First-principles data

La₂CrGa₆(110) surface in Fm-3m, 12.6 Å film | PBEsol (remark: not the ground state) | net magnetic moment μ: 0.32 μB/atom
Sm3SbO3 in C2/m, (001) surface, 10.5 Å film | PBEsol (remark: doubtful: the k-mesh, or the interpolation on it, may be too coarse) | net magnetic moment μ: 2.25 μB/atom
VPt₃(001) surface in P2₁/m, 8.9 Å film | PBEsol | net magnetic moment μ: 0.09 μB/atom
LaCrS₃(001) surface in Pnma, 6.5 Å film | r2SCAN+rVV10 | net magnetic moment μ: 0.60 μB/atom
LaCrF₆ in Fm-3m | HSE06 | net magnetic moment μ: 0.38 μB/atom
L12 FeNi3 in Pm-3m | r2SCAN | net magnetic moment μ: 1.31 μB/atom; vs lab value: saturation moment per atom = 1.2 μB (Cu3Au type, ordered, approximate)
Co₃CuAl₂ in P4mm | r2SCAN+rVV10 | net magnetic moment μ: 0.65 μB/atom
Zr₅RuCo₄(101) surface in P4/mmm, 9.3 Å film | HSE06 | net magnetic moment μ: 0.41 μB/atom
FeIr₃Ga₂(101) surface in P4/mmm, 8.5 Å film | HSE06 | net magnetic moment μ: 0.75 μB/atom
ZnVO₃(010) surface in Cmcm, 20.3 Å film | HSE06 | net magnetic moment μ: 0.20 μB/atom
GdScO₃ in P2₁/m | PBEsol | net magnetic moment μ: 1.40 μB/atom
SrFeCoSi2 in I-4m2, (100) surface, 7.9 Å film | HISS | net magnetic moment μ: 0.60 μB/atom
Pd₆AuZn₂, (010) film, about 11 Å thick ({001} on the underlying tetragonal axes), with Ni for the outermost Pd | r2SCAN | net magnetic moment μ: 0.26 μB/atom
V₃Se₄ in C2/m | HSE06 | net magnetic moment μ: 0.29 μB/atom
PdNiCu₂(11-20) surface in R-3m, 5.2 Å film | HSEsol | net magnetic moment μ: 0.25 μB/atom
Fe₂Zr₃Si₄(010) surface in C2/m, 7.8 Å film | HISS | net magnetic moment μ: 0.54 μB/atom
Ir₂NiO₆(001) surface in P4₂/mnm, 13.9 Å film | PBEsol | net magnetic moment μ: 0.26 μB/atom
NbFe₄B₂(100) surface in Cmmm, 8.4 Å film | PBEsol | net magnetic moment μ: 0.55 μB/atom
Ti₄IrCo in P4/mmm | SOGGA | net magnetic moment μ: 0.04 μB/atom
Ca3FeN3 in Cmcm, (110) surface, 12.8 Å film | HSE06 | net magnetic moment μ: 0.43 μB/atom
PdPt₂CoNi in P4mm | PBEsol | net magnetic moment μ: 0.71 μB/atom
TiFe₂Al₅(100) surface in I4/mmm, 9.8 Å film | LDA | net magnetic moment μ: 0.53 μB/atom
VAu2 in Cmcm | OFR2 | net magnetic moment μ: 0.63 μB/atom
USb in Fm-3m | TM | net magnetic moment μ: 1.31 μB/atom
NbV₂Ga₂(001) surface in C2/m, 4.8 Å film | HSE06 | net magnetic moment μ: 0.78 μB/atom
Fe₂ZrSi₂(100) surface in I4/mmm, 5.7 Å film | PBEsol | net magnetic moment μ: 0.28 μB/atom
Ni₂AuCu(100) surface in I-4m2, 5.5 Å film | r2SCAN (remark: doubtful) | net magnetic moment μ: 0.37 μB/atom
Co₂Pd₂Ni(110) surface in I4mm, 5.5 Å film | r2SCAN | net magnetic moment μ: 1.07 μB/atom
CoPt₃(100) surface in I4/mmm, 5.7 Å film | PBEsol | net magnetic moment μ: 0.72 μB/atom
ordered MnBr₀.₅I₂.₅ in Amm2 | vdW-DF2 | net magnetic moment μ: 1.00 μB/atom
Y6MnSn2 in P-62m, (10-10) surface, 14.0 Å film | PBEsol | net magnetic moment μ: 0.00 μB/atom
WIrCo₂, (010) film, about 9 Å thick ({10-10} on the underlying hexagonal axes), with Ru for the outermost Ir | HSE06 | net magnetic moment μ: 0.90 μB/atom